First-principles data

- amorphous phase of InGaZnO4 (3 K/ps quench), Zn atom (bonded to 5 O; 3.05 Å from the defect) at interstitial H (charge -1; as H on metal; nearest metals Zn at 1.7 Å, In at 2.0 Å, Ga at 2.4 Å, Zn at 3.0 Å and Ga at 3.1 Å): r2SCAN (remark: not checked against measurements; a learned potential made the glass; usually not the lowest form at this charge; without the cell's charged background, about 0.2 eV higher per unit of positive charge; with the core hole its sign may differ) initial-state Zn 1s core-level binding energy shift relative to the Zn average in the defect-free film -0.33 eV, initial-state contribution to the Zn 1s binding energy shift, referenced to the same atom with no defect present -0.06 eV